Crystal & Space group & Case & Theory & Remark & Result \\
\hline
decomposition of surface-bound CO$_2$ to surface-bound CO and oxygen adatom on Pt(111) & - & - & harmonic transition-state theory on r²SCAN+rVV10//rev-vdW-DF2 & the same calculation in rev-vdW-DF2 missed its lab check on barriers & decadic logarithm of the forward rate coefficient in s⁻¹ at 200 °C 0.8; decadic logarithm of the forward rate coefficient in s⁻¹ at 300 °C 2.5; decadic logarithm of the forward rate coefficient in s⁻¹ at 400 °C 3.7; log10 of the reverse rate constant in s⁻¹ at 300 °C, per site at unit coverages 3.0; log10 of the reactive sticking probability at 300 °C -9.2 \\
4H-SiC & No. 186 & H$_{i}$–O$_{C}$ pair, 4H polytype, charge +1, C1 symmetry, atom: the defect's O, with 3 Si and 1 H as neighbours & DFT (r2SCAN) & the structure may be metastable in r2SCAN & largest principal self-force constant with all other atoms frozen 21.7 eV/Å²; on-site force constant along the intermediate principal axis (all other atoms fixed) 16.4 eV/Å²; smallest eigenvalue of the on-site force-constant matrix with all other atoms held fixed 8.06 eV/Å² \\
P63mc 4H-SiC with 2.78% Al occupancy of the Si sublattice (1.3×10²¹ cm⁻³) & - & periodic supercell, dopant charge state q = 0, h site next to 4 C, undoped r2SCAN cell parameters, site point group 3m, SOC not included & TASK on r²SCAN geometries & not checked against measurements; another form is close in energy, and other methods may prefer it & VBM position above E$_F$ 0.175 eV; Fermi level position below the conduction band minimum 3.095 eV \\
the aqueous cleavage of the Si-N bond of Si(SiH3)(NH2)2-NHSiH3 (a cluster model of silicon-rich nitride) by water (helped by H3PO4) & - & 3 further explicit waters, etchant at 1 mol/L, associative path & ωB97M-V/SMD//B3LYP-D4 & this method missed its lab check & ΔG$_{RC}$ relative to isolated reactants (T = 25 °C) -4.9 kJ/mol; ΔG$_{TS1}$ relative to the sum of the isolated reactants (Si–O bond making, T = 25 °C) 24.7 kJ/mol; Gibbs free energy of the first intermediate (adduct) relative to the separated reactants at 25 °C -0.2 kJ/mol; Gibbs free energy change from the isolated reactants to the second transition state (involving 2 H transfers) at 25 °C 4.0 kJ/mol; ΔG(IM2) relative to isolated reactants (adduct, T = 25 °C) -50.3 kJ/mol; Gibbs energy ΔG of transition state 3 (hydrogen transfer step) with respect to infinitely separated reactants at 25 °C -4.2 kJ/mol \\
CH$_3$CNCH$_3$ adsorbed at the Si-terminated (011) face of MnP-structured RhSi, with axes b < a < c & - & - & r²SCAN+rVV10//rev-vdW-DF2 & the same calculation in rev-vdW-DF2 missed its lab check & formation energy relative to CH$_4$(g), NH$_3$(g) and H$_2$(g) 2.47 eV \\
aqueous cleavage of the Si-C bond of Si(OH)3-C2H5 (a cluster model of a low-k film, as made or after a plasma) by HF & - & 3 further explicit waters, etchant at 1 mol/L, an alternative to the lowest path found, dissociative path & ωB97M-V/C-PCM//B3LYP-D4 & this method missed its lab check; a structure keeps a stray imaginary mode & ΔG‡(25 °C, largest rise from reactants or any earlier minimum) 176.1 kJ/mol \\
reaction of HF with SiH(GeH$_3$)(SiH$_3$)$_2$ in water to give SiHF(SiH$_3$)$_2$ and GeH$_4$ & - & undissociated solutes at 1 mol L⁻¹ in pure water, no explicit solvent molecules & DLPNO-CCSD(T)/CBS//B3LYP-D4 plus ωB97M-V/SMD solvation & checked against only a few measurements; the continuum hydrates HF too weakly & Δ$_r$G(25 °C) -70.7 kJ/mol \\
IrSi & No. 62 & bound C–vacancy pair, with the vacancy on the Si site,, C coordinated by 4 Ir & DFT (r2SCAN) & - & C Bader charge -0.46 e; C Bader volume 8.8 Å3 \\
surface-fluorinated rutile-type SnO$_2$(110) with initial F densities of 4.7 nm⁻² (terminal) and 4.7 nm⁻² (bridging), after HF adsorption to 3.1 nm⁻² & - & 1.29 nm² surface cell & r²SCAN+rVV10 & a rebuilt layer, which a real surface needn't reach; sensitive to the slab's thickness & E$_{VBM}$ − E$_{vac}$ for the upper half of the slab -9.70 eV; conduction band edge of the slab's upper half on the absolute (vacuum) scale -7.69 eV \\
the reaction AlH(N(CH3)3)* → Al(N(CH3)3)* + H* on Rh(111) & - & - & RPBE//rev-vdW-DF2 & - & activation energy from the adsorbed reactant 0.05 eV \\
amorphous oxide with a metal composition of In:Ga:Zn = 5:1:3 & - & O atom (bonded to 2 In and 1 Ga; 2.68 Å from the defect) at an O vacancy holding two H (charge +2; as one H on metal and a hydroxyl; the missing O was bonded to 3 In and 1 Ga; nearest metals Ga at 1.8 Å, In at 2.3 Å, In at 2.3 Å, In at 2.3 Å and In at 3.5 Å) & LAK on r²SCAN geometries & such values missed their lab check; a learned potential made the glass; the sign means little, as η is near 1 & C_Q (e²qQ/h) of ¹⁷O 4.04 MHz \\
the reaction BOH* → OH* + B* on Mo(111) & - & - & rev-vdW-DF2 & this method missed its lab check & activation energy from the adsorbed reactant 0.66 eV \\
WO$_2$Cl$_2$(a) + BH$_2$(a) → WO$_2$Cl(a) + BH$_2$Cl(a) on a W(110) surface & - & - & rev-vdW-DF2 & an earlier saddle may be higher & tungsten-chlorine distance in the activated complex (bond being broken) 3.71 Å; length of the forming Cl-B bond in the transition state 2.23 Å; abs(ν$_{imag}$) at the TS, rigid slab 227 cm⁻¹; net Bader charge of the adsorbate at the transition state -2.16 e; ZPE difference between transition state and initial state 0.02 eV \\
amorphous In-Ga-O with In:Ga = 1:2 & - & O atom (bonded to 2 In and 1 Ga; to 2 In and 2 Ga without the defect; 2.21 Å from the defect) at an O vacancy (charge +2; the missing O was bonded to 1 In and 2 Ga; nearest metals Ga at 1.8 Å, Ga at 2.2 Å, In at 2.7 Å, Ga at 3.5 Å and Ga at 3.5 Å) & DFT (r2SCAN) & such values missed their lab check; a learned potential made the glass; includes a lasting rearrangement of the glass & C_Q (e²qQ/h) of ¹⁷O -4.41 MHz; asymmetry parameter η of the electric field gradient tensor 0.22 \\
bare Ru(0001) & - & reaction Hf(NMe2)4 → C8H23HfN4* + H* (by C-H scission; Hf(NMe2)4 = tetrakis(dimethylamido)hafnium) at a full inhibitor layer of acetic acid (bound by AcOH → C2H3O2* + ½ H2; 7.6 per nm²), 1.57 nm² cell, gas at 10 Pa & transition-state theory on optB88-vdW//r²SCAN+rVV10 & not checked against measurements; a higher saddle may lie on the way; a product has no bond to the surface, and might desorb; assumes that the H is carried off; the inhibitors move aside, over an unknown barrier; with estimated vibrations & log₁₀ of the net reaction rate per surface site (s⁻¹) at 150 °C, side reactions ignored -31.4; log₁₀ of the net reaction rate per surface site (s⁻¹) at 250 °C, side reactions ignored -26.7; log₁₀ of the net reaction rate per surface site (s⁻¹) at 350 °C, side reactions ignored -23.5 \\
isolated system of one neutral lithium atom and one neutral nitrogen atom & - & lowest electronic state found, classical scattering, repulsive part of the potential, vs. center-of-mass energy & scalar-relativistic PBE0 & not checked against measurements & elastic momentum-transfer cross section Q$_m$ at 100 eV 0.742 Å²; elastic momentum-transfer cross section Q$_m$ at 300 eV 0.332 Å²; elastic momentum-transfer cross section Q$_m$ at 1000 eV 0.112 Å²; elastic momentum-transfer cross section Q$_m$ at 3000 eV 0.0307 Å² \\
beta-Ga$_2$O$_3$ & - & F$_{O}$–C$_{O}$ pair, charge +1, on the O site with 3 Ga at 1.84 to 1.94 Å, atom: Ga with 4 O at 1.93 to 2.24 Å, 1 C at 1.95 Å and 1 F at 2.26 Å, 2.0 Å from the defect & r²SCAN ΔSCF & such values missed their lab check, which had only other elements & Ga 2p core-level shift relative to the same site in the perfect crystal 0.26 eV; Ga 2p binding energy minus its site-averaged value in the defect-free lattice 0.22 eV; initial-state Ga 2p binding-energy shift with respect to the corresponding site in the pristine crystal 0.51 eV; final-state term of the Ga 2p CLS (referenced to the equivalent site in the defect-free bulk) -0.25 eV \\
an O vacancy near the interface of amorphous HfO2 on amorphous SiO2 & - & 5.5 Å into the amorphous HfO2 from interface 1, at a site bonded to 3 Hf & TASK & one site in one model; the same calculation in HSE06 missed its lab check & (+1/0) charge transition level above the VBM of amorphous HfO$_2$ 4.10 eV \\
wurtzite ZnO & No. 186 & C$_{i}$ center, at the global minimum of its migration energy profile & hybrid DFT (HSE06) & a rival form or path lies close; not checked against measurements & defect relaxation volume in charge state +2 at E$_F$ = E$_{VBM}$ 23.5 Å3; defect relaxation volume in charge state +2 at E$_F$ = E$_{CBM}$ 28.6 Å3 \\
C & No. 227 & Ni$_{i}$ center, electrically neutral, 1x10^20 defects/cc & PBEsol (partly with r²SCAN force constants) + T-matrix and Boltzmann transport & the same calculation in r2SCAN missed its lab check; from a small supercell, whose images affect the defect strongly & mean phonon-defect scattering rate τ⁻¹ at 4 THz from the force-constant perturbation V$_K$ alone 14 ns⁻¹; mean phonon-defect scattering rate τ⁻¹ at 6 THz from the force-constant perturbation V$_K$ alone 270 ns⁻¹; mean phonon-defect scattering rate τ⁻¹ at 8 THz from the force-constant perturbation V$_K$ alone 570 ns⁻¹; mean phonon-defect scattering rate τ⁻¹ at 12 THz from the force-constant perturbation V$_K$ alone 200 ns⁻¹; mean phonon-defect scattering rate τ⁻¹ at 16 THz from the force-constant perturbation V$_K$ alone 150 ns⁻¹; mean phonon-defect scattering rate τ⁻¹ at 24 THz from the force-constant perturbation V$_K$ alone 150 ns⁻¹ \\
Cu & No. 225 & freestanding 0.62 nm thick membrane with (111) surface orientation, made, slab of 3 atomic layers, ordered H adlayer (9 atoms/nm²) on the top surface, 300 K, transport along [10-1] & RPBE on rescaled r²SCAN geometries & not checked against measurements & ballistic conductance normalised to width 5.14 G₀/nm; area-specific ballistic conductance G$_{bal}$/A 0.626 ×10¹⁵ S/m²; Sharvin conductance per unit area relative to the bulk value 0.560; (σ/τ)/(σ/τ)_bulk at equal constant τ 0.407; ballistic conductance relative to the clean film along the same crystal direction 0.516 \\
Cu monomer on Co(0001) with a quarter of the first-layer atoms replaced by Ti & - & - & RPBE & the added element's arrangement is assumed & shortest distance to an Co atom at the most stable adsorption site 2.43 Å; vertical distance above the outermost atom of the clean surface, at the minimum-energy site 1.66 Å; net Bader charge at the lowest-energy adsorption site -0.12 e; magnitude of the adatom's Hirshfeld magnetic moment (spin only) at the lowest-energy site 0.03 μB \\
Si(001)-(2×1)-H surface & - & reaction Si2H6(g) + H* → SiH3* + SiH4(g) (exchange with a surface group; the molecule's Si atom gives one of its own H atoms to the leaving group, and takes the surface's) at a surface Ge atom next to Si, 2.36 nm² surface cell & r²SCAN+rVV10 & not checked against measurements; a higher saddle may lie on the way & activation energy with respect to the adsorbed reactant 1.89 eV; TS energy vs. separated reactants 1.55 eV; activation energy of the reverse reaction starting from an intermediate 2.17 eV; overall energy barrier including desorption (largest rise from any state to a later one) 1.89 eV \\
MgO & Fm-3m & La on Mg's site, charge +1, no free-carrier scattering, 1e20 defects/cm³ & PBEsol (partly with r²SCAN force constants) + T-matrix and Boltzmann transport & the same calculation in r2SCAN missed its lab check on dopants that give free carriers & LTC at room temperature with the defect modelled solely by its mass difference ΔM 43.3 W/(m·K) \\
an isolated pair of neutral K and Ca atoms & - & lowest electronic state found & scalar-relativistic r²SCAN & - & ε$_{HOMO}$(R = 1.8 Å) -1.82 eV; ε$_{HOMO}$(R = 2 Å) -2.05 eV; ε$_{HOMO}$(R = 2.2 Å) -2.31 eV; ε$_{HOMO}$(R = 2.4 Å) -2.38 eV; ε$_{HOMO}$(R = 2.6 Å) -2.32 eV; ε$_{HOMO}$(R = 2.8 Å) -2.22 eV \\
the gas-phase dissociative ionization e⁻ + Hf(NH2) → Hf + NH2⁺ + 2 e⁻ & - & - & ωB97M-V//ωB97X-D3(BJ) & not checked against measurements; an atom's spin-orbit lowering may be too small & thermochemical reaction threshold ΔE(0 K) 15.51 eV \\
Ce-doped tetragonal HfO$_2$ (P42/nmc) with 6.25% of the cation sites substituted & - & epitaxially strained to the (001) plane of the polar phase at -2% biaxial strain, in its own lowest-energy orientation, single Hf$_{30}$Ce$_2$O$_{64}$ SQS & r²SCAN+rVV10 & this method missed its lab check & energy above the polar Pca2_1 film 57.8 meV per formula unit \\
amorphous TiO2 with 4.1 OH per nm² & - & reaction O-H* + Ru(EtCp)2 → O-Ru(EtCp)* + EtCpH (Ru(EtCp)2 = bis(ethylcyclopentadienyl)ruthenium) at a full inhibitor layer of bis(dimethylamino)dimethylsilane (bound by SiMe2(NMe2)2 + H* → SiC4H12N* + C2H7N; 2.0 per nm²), less one molecule per cell,, 1.46 nm² cell, gas at 10 Pa & transition-state theory on HSE06-D3(BJ)//r²SCAN+rVV10 & not checked against measurements; from a constrained structure, not a true saddle; one patch of a glass that a learned potential made; with estimated vibrations & Arrhenius activation energy for reaction from the adsorbed state (250 °C) 1.34 eV; common logarithm of the forward reaction rate coefficient (per second, from the adsorbed state) at 250 °C -0.2; log10 of the reaction probability per surface collision at 250 °C -15.6 \\
splitting of surface-bound MoNF$_3$ into surface-bound MoF$_3$ and one nitrogen adatom on the (001) face of beta-Mo$_2$N terminated by molybdenum and nitrogen & - & - & optB88-vdW//rev-vdW-DF2 & this method puts whole depositions too far uphill & reaction energy at infinite separation of the adsorbed species 0.55 eV \\
Al(111)/wz-Al$_{0.67}$Sc$_{0.33}$N(0001)/Al(111) heterostructure under short-circuit conditions & - & 8 cation planes thick, ordered alloy with zigzag chains of the rarer cation, fcc Al strained to fit the film, abrupt single-domain model, with 1/3 F added for each outermost cation at its top interface, polarized away from the top interface & r²SCAN+rVV10 & not checked against measurements; an electrode reconstructed; an electrode reconstructed in the reference capacitor; includes any change in the interface's reconstruction & energy change from the stoichiometric interface (relative to F2 at 0 K, uncorrected) -4.15 eV per F added \\
SiN* dissociation to N* and Si* on the Al-terminated θ-CuAl$_2$(001) surface & - & - & harmonic transition-state theory on rev-vdW-DF2 & this method missed its lab check on barriers; the saddle has no imaginary mode on a rigid slab & decadic logarithm of the forward rate coefficient in s⁻¹ at 200 °C 8.9; decadic logarithm of the forward rate coefficient in s⁻¹ at 300 °C 9.7; decadic logarithm of the forward rate coefficient in s⁻¹ at 400 °C 10.2; log10 of the reverse rate constant in s⁻¹ at 300 °C, per site at unit coverages 2.0 \\
dissociative electron ionisation of an isolated SbBr$_2$(NH$_2$) molecule into SbBr(NH$_2$)⁺, atomic bromine and 2 outgoing electrons & - & - & B2GP-PLYP-D3(BJ)//ωB97X-D3(BJ) & not checked against measurements & thermochemical reaction threshold ΔE(0 K) 10.06 eV \\